Within r2SCAN+rVV10, Mg-substituted wurtzite ZnO (50% cation-site substitution) (zero pressure, one Zn$_{24}$Mg$_{24}$O$_{48}$ SQS) is found to have a unit-cell volume per cation site of 23.43 Å^3, a ratio of lattice constants c/a of 1.581 and a mean u parameter of 0.3854.
Sc-substituted wurtzite AlN (33.3% cation-site substitution) ((0001)-oriented film at +3% biaxial strain, single Al$_{32}$Sc$_{16}$N$_{48}$ special quasirandom structure, lowest unconstrained polarization-switching path found for 48 formula units) was studied in r2SCAN+rVV10, where its V/N$_{cation}$ at the transition state equals 22.96 Å^3, its c/a ratio at the transition state equals 1.398 and its calculated electronic band gap (at the transition state) equals 2.43 eV.
La-substituted wurtzite Al$_{0.67}$Sc$_{0.33}$N (8.33% cation-site substitution) ((0001) film, -1% biaxial strain, Al$_{28}$Sc$_{16}$La$_4$N$_{48}$ SQS cell, homogeneous polarization switching via the h-BN-like structure) was studied in r2SCAN+rVV10, where its V/N$_{cation}$ at the transition state equals 22.25 Å^3, its c/a ratio at the transition state equals 1.435 and its calculated electronic band gap (at the transition state) equals 1.53 eV.
B-substituted wurtzite AlN (16.7% cation-site substitution) ((0001) film, +3% biaxial strain, Al$_{40}$B$_8$N$_{48}$ SQS cell, homogeneous polarization switching via the h-BN-like structure) was studied in r2SCAN+rVV10, where its V/N$_{cation}$ at the transition state equals 18.92 Å^3, its c/a ratio at the transition state equals 1.454 and its calculated electronic band gap (at the transition state) equals 3.59 eV.
Within r2SCAN+rVV10, magnesium and titanium co-doped zinc blende AlN, 4.17 at.% Mg and 4.17 at.% Ti on the cation sublattice (zero pressure, one Al$_{44}$Mg$_2$Ti$_2$N$_{48}$ SQS) is found to have a unit-cell volume per cation site of 21.12 Å^3.
Within r2SCAN+rVV10, polar orthorhombic (Pca21) Hf0.5Zr0.5O2 with Mn on 6.25% of the cation sites and compensating vacancies on 3.12% of the O sites (stress-free, one quasi-random Hf15Zr15Mn2O62 cell, lowest unconstrained path found for polarization reversal in 32 formula units) is found to have a V/N$_{cation}$ at the transition state of 33.26 Å^3 and a calculated electronic band gap (at the transition state) of 2.19 eV.
Within r2SCAN+rVV10, tetragonal Hf$_{0.5}$Zr$_{0.5}$O$_2$ in P42/nmc with Sn at 6.25% of the cation sites and uncompensated O vacancies at 3.12% of the O sites (zero pressure, one Hf$_{15}$Zr$_{15}$Sn$_2$O$_{62}$ SQS) is found to have a unit-cell volume per cation site of 33.43 Å^3.
Within r2SCAN+rVV10, w-ZnO:Mg with Mg at 25% of cation sites, filling adjacent (0001) cation layers successively (zero stress, Zn$_{36}$Mg$_{12}$O$_{48}$ supercell, lowest-energy unconstrained polarization switching path found for 48 formula units) is found to have a V/N$_{cation}$ at the transition state of 23.83 Å^3, a c/a ratio at the transition state of 1.577 and a calculated electronic band gap (at the transition state) of 1.65 eV.
the antipolar Pbca phase of HfO$_2$ with uncompensated oxygen vacancies at 1.56% of the oxygen sites (in-plane lattice fixed to that of the (001)-oriented polar phase under +2% biaxial strain, own lowest-energy orientation, Hf$_{32}$O$_{63}$ supercell) was studied in r2SCAN+rVV10, where its unit-cell volume per cation site equals 33.51 Å^3 and its (σ$_{xx}$ + σ$_{yy}$)/2 with z along the plane normal, tensile positive equals 8.0 GPa.
Within r2SCAN+rVV10, ZrO$_2$:(Y,Ta) in the polar Pca2₁ phase, on 3.12% and 3.12% of cation sites respectively (zero pressure, one Zr$_{30}$YTaO$_{64}$ SQS) is found to have a unit-cell volume per cation site of 33.96 Å^3 and an avg. polar displacement of anions vs. ideal fluorite lattice sites of 0.287 Å.
Ca-doped, O-deficient tetragonal ZrO$_2$ (P42/nmc) with Ca on 3.12% of cation sites and compensating vacancies on 1.56% of O sites (+3% biaxial strain relative to the polar phase's (111) plane, lowest-energy orientation for this phase, one Zr$_{31}$CaO$_{63}$ SQS cell) was studied in r2SCAN+rVV10 (remark: the tetragonal cell is distorted, and is tetragonal only on average), where its unit-cell volume per cation site equals 34.76 Å^3 and its (σ$_{xx}$ + σ$_{yy}$)/2 with z along the plane normal, tensile positive equals 4.6 GPa.
polar orthorhombic (Pca21) ZrO$_2$ with Sn on 12.5% of the cation sites (zero pressure, one Zr$_{28}$Sn$_4$O$_{64}$ SQS) was studied in r2SCAN+rVV10, where its unit-cell volume per cation site equals 33.94 Å^3 and its avg. polar displacement of anions vs. ideal fluorite lattice sites equals 0.266 Å.